Simulation summary

| Formula | Case | Functional | Remark | Result |
|---|---|---|---|---|
| clean Re(0001) | ordered monolayer of the thiol C18H38S (R-SH → RS* + ½ H2, R = octadecyl), 3.81 molecules/nm², 1 per cell | rev-vdW-DF2 | this kind of calculation missed its lab check; such changes were mostly too negative | Φ_coated − Φ_uncoated -1.90 eV |
| bare RuAl(110) | ordered monolayer of the phosphonic acid C10H6F17O3P (R-PO(OH)2 → RPO3H* + ½ H2, R = 1H,1H,2H,2H-perfluorodecyl), 2.66 molecules per nm², 1 per cell | optB88-vdW on rev-vdW-DF2 geometries | this kind of calculation missed its lab check; r2SCAN+rVV10's magnetism here may be an artefact; such changes were mostly too negative; noisy by about 0.05 eV | Φ_coated − Φ_uncoated -0.70 eV |
| bare rutile TiO2(110) | ordered monolayer of the phosphonic acid C11H23O3P (R-PO(OH)2 → RPO3H* + H*, R = undec-10-enyl, H* on a surface anion), 3.49 molecules per nm², 2 per cell | r2SCAN+rVV10 on rev-vdW-DF2 geometries | this kind of calculation missed its lab check; sensitive to the slab's thickness; such changes were mostly too negative; protons moved, so the layer isn't quite the equation's product | WF shift vs. uncoated substrate (flat-band vacuum-level step) -1.28 eV |
| clean Al(111) | ordered monolayer of the phosphonic acid C2H7O3P (R-PO(OH)2 → RPO3H* + ½ H2, R = ethyl), 3.63 molecules/nm², 1 per cell | BEEF-vdW on rev-vdW-DF2 geometries | this kind of calculation missed its lab check; such changes were mostly too negative; a thicker slab binds a little more weakly | Φ_coated − Φ_uncoated -1.58 eV |
| clean Ir(111) | ordered monolayer of the carboxylic acid C12H24O3 (R-COOH → RCOO* + ½ H2, R = 11-hydroxyundecyl), 5.24 molecules/nm², 1 per cell | BEEF-vdW on rev-vdW-DF2 geometries | this kind of calculation missed its lab check; such changes were mostly too negative | Φ_coated − Φ_uncoated -1.77 eV |
| bare La2O3(0001) in its hexagonal polymorph | ordered monolayer of the thiol C10H5F17S (R-SH → RS* + H*, R = 1H,1H,2H,2H-perfluorodecyl, H* on a surface anion), 3.74 molecules/nm², 2 per cell | optB88-vdW on rev-vdW-DF2 geometries | this kind of calculation missed its lab check; such changes were mostly too negative; includes a rearrangement of the surface | WF shift vs. uncoated substrate (flat-band vacuum-level step) 1.34 eV |
| clean Ta(110) | ordered monolayer of the thiol C11H22S (R-SH → RS* + ½ H2, R = undec-10-enyl), 5.21 molecules/nm², 2 per cell | optB88-vdW on rev-vdW-DF2 geometries | this kind of calculation missed its lab check; such changes were mostly too negative; noisy by about 0.05 eV | Φ_coated − Φ_uncoated -2.18 eV |
| unpassivated (10-10) face of wurtzite ZnO | ordered monolayer of the phosphonic acid C12H11O3P (R-PO(OH)2 → RPO3H* + H*, R = biphenyl-4-yl, H* on a surface anion), 3.98 molecules/nm², 2 per cell | rev-vdW-DF2 | this kind of calculation missed its lab check; such changes were mostly too negative; protons moved, so the layer isn't quite the equation's product | WF shift vs. uncoated substrate (flat-band vacuum-level step) -0.57 eV |
| clean TiC(100) surface | ordered monolayer of the carboxylic acid C9H18O2 (R-COOH → RCOO* + ½ H2, R = octyl), 5.36 molecules/nm², 1 per cell | BEEF-vdW on rev-vdW-DF2 geometries | this kind of calculation missed its lab check; such changes were mostly too negative | Φ_coated − Φ_uncoated -0.20 eV |
| clean Rh(111) | ordered monolayer of the carboxylic acid C8H8O2 (R-COOH → RCOO* + ½ H2, R = benzyl), 4.6 molecules/nm², 2 per cell | r2SCAN+rVV10 on rev-vdW-DF2 geometries | this kind of calculation missed its lab check; such changes were mostly too negative | Φ_coated − Φ_uncoated -1.43 eV |
| bare Au(111) | ordered monolayer of the amine C4H11N (R-NH2 → RNH2*, R = butyl), 4.58 molecules per nm², 1 per cell | optB88-vdW on rev-vdW-DF2 geometries | this kind of calculation missed its lab check; such changes were mostly too negative; noisy by about 0.05 eV; without the herringbone reconstruction | Φ_coated − Φ_uncoated -2.69 eV |
| bare rutile GeO2(110) | ordered monolayer of the phosphonic acid C4H11O3P (R-PO(OH)2 → RPO3H* + H*, R = butyl, H* on a surface anion), 2.8 molecules/nm², 1 per cell | rev-vdW-DF2 | this kind of calculation missed its lab check; sensitive to the slab's thickness; such changes were mostly too negative | WF shift vs. uncoated substrate (flat-band vacuum-level step) -2.36 eV |
| clean Pt(111) | ordered monolayer of the phosphonic acid C6H7O3P (R-PO(OH)2 → RPO3H* + ½ H2, R = phenyl), 4.28 molecules/nm², 2 per cell | rev-vdW-DF2 | this kind of calculation missed its lab check; such changes were mostly too negative | Φ_coated − Φ_uncoated -2.19 eV |
| bare Ru(0001) | ordered monolayer of the amine C6H7N (R-NH2 → RNH2*, R = phenyl), 4.54 molecules per nm², 2 per cell | BEEF-vdW on rev-vdW-DF2 geometries | this kind of calculation missed its lab check; such changes were mostly too negative; not every molecule is bonded to the surface | Φ_coated − Φ_uncoated -1.71 eV |
| pristine α-Al2O3(1-102) | ordered monolayer of the sulfonic acid C12H26O3S (R-SO3H → RSO3* + H*, R = dodecyl, H* on a surface anion), 2.74 molecules/nm², 2 per cell | optB88-vdW on rev-vdW-DF2 geometries | this kind of calculation missed its lab check; such changes were mostly too negative | WF shift vs. uncoated substrate (flat-band vacuum-level step) -0.73 eV |
| bare monoclinic ZrO2(001) substrate | ordered monolayer of the amine C6H7N (R-NH2 → RNH2*, R = phenyl), 2.48 molecules/nm², 2 per cell | BEEF-vdW on rev-vdW-DF2 geometries | this kind of calculation missed its lab check; such changes were mostly too negative; the surface may rebuild to a lower form; includes a rearrangement of the surface | WF shift vs. uncoated substrate (flat-band vacuum-level step) -1.27 eV |
| clean AlN(10-10) surface | ordered monolayer of the thiol C11H24S (R-SH → RS* + H*, R = undecyl, H* on a surface anion), 3.24 molecules/nm², 1 per cell | BEEF-vdW on rev-vdW-DF2 geometries | this kind of calculation missed its lab check; such changes were mostly too negative | WF shift vs. uncoated substrate (flat-band vacuum-level step) -0.76 eV |
| clean Ag(111) | ordered monolayer of the thiol C12H23F3S (R-SH → RS* + ½ H2, R = 12,12,12-trifluorododecyl), 3.47 molecules/nm², 1 per cell | rev-vdW-DF2 | this kind of calculation missed its lab check; without the metal adatoms that real thiolates bind; such changes were mostly too negative | Φ_coated − Φ_uncoated 0.41 eV |
| Si(111), with one OH on each top Si atom | ordered monolayer of the silanetriol C8H20O3Si (O-H* + R-Si(OH)3 → O-Si(OH)2R* + H2O, R = octyl), 3.13 molecules per nm², 2 per cell | r2SCAN+rVV10 on rev-vdW-DF2 geometries | this kind of calculation missed its lab check; such changes were mostly too negative; the silanes aren't cross-linked | WF shift vs. uncoated substrate (flat-band vacuum-level step) 0.32 eV |
| clean Ti(0001) | ordered monolayer of the phosphonic acid C18H39O3P (R-PO(OH)2 → RPO3H* + ½ H2, R = octadecyl), 4.49 molecules/nm², 1 per cell | optB88-vdW on rev-vdW-DF2 geometries | this kind of calculation missed its lab check; r2SCAN+rVV10's magnetism here may be an artefact; such changes were mostly too negative; noisy by about 0.05 eV; without spin, though the layer may be magnetic | Φ_coated − Φ_uncoated -2.09 eV |
| bare θ-TaN(0001), ending in Ta | ordered monolayer of the carboxylic acid C9H18O2 (R-COOH → RCOO* + ½ H2, R = octyl), 3.84 molecules per nm², 2 per cell | optB88-vdW on rev-vdW-DF2 geometries | this kind of calculation missed its lab check; such changes were mostly too negative; noisy by about 0.05 eV; a carboxylate has bent over, and binds through its carbon too | Φ_coated − Φ_uncoated -2.31 eV |
| clean NiAl(110) surface | ordered monolayer of the alkyne C20H38 (R-C≡CH → RCC* + ½ H2, R = octadecyl), 3.46 molecules/nm², 2 per cell | optB88-vdW on rev-vdW-DF2 geometries | this kind of calculation missed its lab check; such changes were mostly too negative; noisy by about 0.05 eV | Φ_coated − Φ_uncoated -1.51 eV |
| clean Ni(111) | ordered monolayer of the amine C12H27N (R-NH2 → RNH2*, R = dodecyl), 5.5 molecules/nm², 2 per cell | r2SCAN+rVV10 on rev-vdW-DF2 geometries | this kind of calculation missed its lab check; such changes were mostly too negative | Φ_coated − Φ_uncoated -3.29 eV |
| clean Co(0001) | ordered monolayer of the carboxylic acid C13H23F3O2 (R-COOH → RCOO* + ½ H2, R = 12,12,12-trifluorododecyl), 4.76 molecules/nm², 1 per cell | rev-vdW-DF2 | this kind of calculation missed its lab check; such changes were mostly too negative | Φ_coated − Φ_uncoated -0.03 eV |
| 4H-SiC(0001), with one OH on each top Si atom | ordered monolayer of the silanetriol C11H24O3Si (O-H* + R-Si(OH)3 → O-Si(OH)2R* + H2O, R = undec-10-enyl), 4.88 molecules/nm², 2 per cell | optB88-vdW on rev-vdW-DF2 geometries | this kind of calculation missed its lab check; on the hexagonally stacked one of this polytype's two terraces; such changes were mostly too negative; the silanes aren't cross-linked; the uncoated slab has two close forms, which differ in work function | WF shift vs. uncoated substrate (flat-band vacuum-level step) 0.24 eV |
| bare rutile SnO2(110) | ordered monolayer of the carboxylic acid C12H25NO2 (R-COOH → RCOO* + H*, R = 11-aminoundecyl, H* on a surface anion), 3.11 molecules per nm², 2 per cell | BEEF-vdW on rev-vdW-DF2 geometries | this kind of calculation missed its lab check; sensitive to the slab's thickness; such changes were mostly too negative | WF shift vs. uncoated substrate (flat-band vacuum-level step) -2.40 eV |
| clean Cu(100) | ordered monolayer of the thiol C6HF5S (R-SH → RS* + ½ H2, R = pentafluorophenyl), 2.63 molecules/nm², 1 per cell | optB88-vdW on rev-vdW-DF2 geometries | this kind of calculation missed its lab check; without the metal adatoms that real thiolates bind; such changes were mostly too negative; noisy by about 0.05 eV | Φ_coated − Φ_uncoated 0.29 eV |
| bare tetragonal SrTiO3(001), SrO-ended | ordered monolayer of the alcohol C10H5F17O (R-OH → RO* + H*, R = 1H,1H,2H,2H-perfluorodecyl, H* on a surface anion), 3.3 molecules/nm², 1 per cell | optB88-vdW on rev-vdW-DF2 geometries | this kind of calculation missed its lab check; such changes were mostly too negative | WF shift vs. uncoated substrate (flat-band vacuum-level step) 2.35 eV |